Simulation summary

[rSCAN] PbSi2C2Sn (P3m1, #156) (remark: doubtful: it includes the strain energy of another functional's geometry): formation energy = 0.47 eV atom⁻¹